Crystal  Space group  Case  Theory  Result
MgSc2Fe  P4/mmm  +2% biaxial strain in the (001) plane  DFT-r2SCAN  D(E) averaged from about 0.2 eV below to about 0.2 eV above EF 0.363 states/eV per atom; average in-plane stress (tensile positive) 2.798 GPa
rock-salt SnTe  Fm-3m, cubic  -  MS-B86bl  structural energy difference relative to the I4/mmm form -66.39 meV atom⁻¹